Calculated properties

As in place of one N atom in the top plane of the TiN(100) surface, As relaxes off the site by RPBE on rescaled rev-vdW-DF2 geometries (remark: the same calculation in rev-vdW-DF2 missed its lab check on pure metals) => substitution energy (As taken from gaseous AsH3 minus 3/2 H2, N returned to gaseous NH3 minus 3/2 H2) -0.74 eV